DFT results

HISS predicts that F occupying the oxygen site in a-InGaZnO4 cooled from the melt at 3 K/ps (site mean) (remark: a learned potential made the glass; not checked against measurements; some sites trap no further electrons; some of its traps are shallow in r2SCAN, and may ionise in a larger cell) has an Ec − ε(-/+) of -0.44 eV.